Simulation summary

Q: What does LAK on r2SCAN geometries give for an O atom (bonded to 1 In, 1 Ga and 1 Zn; 3.00 Å from the defect) at an O vacancy holding one H (charge +1; as H on metal; the missing O was bonded to 2 In and 1 Ga; nearest metals Ga at 1.5 Å, In at 2.2 Å, In at 2.7 Å, Ga at 3.5 Å and Ga at 3.6 Å) in amorphous phase of InGaZnO4 (270 K/ps quench) (remark: such values missed their lab check; a learned potential made the glass)?
A: The NQCC C_Q for ¹⁷O is 5.19 MHz.